Simulation summary

formula  space group  system  theory  remark  result
monoclinic Na8Ga2O7  P21/c, No. 14  Na_Ga defect, site 4e at 0.19 0.72 0.15  r2SCAN with HSE06 band edges  further charges may be stable  spectral width of the emission at T = 300 K (h⁺ capture, initial q = -2) 0.50 eV
triclinic Rb2Li2SiO4  P-1, No. 2  Li_Si defect  r2SCAN with HSE06 band edges  further charges may be stable  spectral width of the emission at T = 300 K (h⁺ capture, initial q = -2) 0.83 eV
monoclinic Cu2CdGeSe3S  Cm, No. 8  Sb_Ge defect  r2SCAN with HSE06 band edges  -  spectral width of the emission at T = 300 K (h⁺ capture, initial q = 0) 0.23 eV
cubic In3AlAs4  P-43m, No. 215  As_Al defect  DD-RSH-CAM  -  emission FWHM at 300 K for electron capture in charge state +2 0.23 eV
monoclinic Hf3O3N2  Cm, No. 8  Va_N defect, site 2a at 0.82 0 0.06  r2SCAN with HSE06 band edges  further charges may be stable  spectral width of the emission at T = 300 K (h⁺ capture, initial q = +1) 0.52 eV
monoclinic lanthanum zirconate  C2/m, No. 12  Nb_Zr defect  r2SCAN with HSE06 band edges  -  spectral width of the emission at T = 300 K (h⁺ capture, initial q = 0) 0.74 eV
collinsite (Ca2Mg(PO4)2·2H2O)  -  Li_Ca defect  r2SCAN with HSE06 band edges  further charges may be stable  emission FWHM at 300 K for electron capture in charge state 0 0.97 eV
anorpiment (As2S3)  P-1  interstitial H  r2SCAN+rVV10 with HSE06 band edges  -  spectral width of the emission at T = 300 K (h⁺ capture, initial q = 0) 0.41 eV
Sr2MgGe2O7 melilite  -  N_O defect, site 2c at 0 0.5 0.82  r2SCAN with HSE06 band edges  -  emission FWHM at 300 K for electron capture in charge state 0 0.68 eV
orthorhombic vanadium pentoxide  Pnma, No. 62  Va_V defect, site 4c at 0.37 0.25 0.02  r2SCAN+rVV10 with HSE06 band edges  further charges may be stable  spectral width of the emission at T = 300 K (h⁺ capture, initial q = -1) 0.59 eV
monoclinic Al2Ge2O7  C2/c, No. 15  N_O defect, site 8f at 0.1 0.08 0.1  r2SCAN with HSE06 band edges  -  emission FWHM at 300 K for electron capture in charge state 0 0.79 eV
rhombohedral barium titanate  -  La_Ti defect  HSE  further charges may be stable  emission FWHM at 300 K for electron capture in charge state 0 0.70 eV